Computed values

crystal; symmetry; method; VB1–VB2 splitting in the spin channel of the VBM [eV]
Li2MnN2; P-3m1; r²SCAN; 0.00